DFT results

| formula | space group | theory | energy of mixing from Al and Ni in the Fm-3m structure [meV/atom] |
|---|---|---|---|
| monoclinic Al$_2$Ni | C2/c, No. 15 | MACE-MPA-0 (machine-learned potential) | -365.9 |